Calculated properties

According to LAK on r2SCAN geometries, an H atom (of a hydroxyl; nearest O at 0.969 and 2.25 Å; its O has In at 2.16 Å (which has 6 O), In at 2.25 Å (6 O), Zn at 2.26 Å (5 O), Zn at 2.45 Å (5 O)) at interstitial H (charge +1; as a hydroxyl; nearest metals In at 2.5 Å, Zn at 2.5 Å, Zn at 2.7 Å, Zn at 2.7 Å and In at 2.7 Å) in a-InGaZnO4 cooled at a rate of 270 × 10¹² K/s (remark: such values missed their lab check, which had only other elements; a learned potential made the glass) has a C_Q (e²qQ/h) of ²H of 0.288 MHz and an asymmetry parameter of the nuclear quadrupole interaction of 0.03.